DFT results

## Cs4Ni3O6 (space group P-1)
r2SCAN+U results
effective density of valence states at 300 K: 2.5e+20 per cm³
distance to the next valence band of its spin: 0.26 eV
distance to the valence top of the other spin: 0.01 eV